A neutral vacancy on the Zn sublattice in beta1-NiZn (32-atom cell, Zn-rich) was studied in PBEsol, where its energy of formation equals 2.2 eV.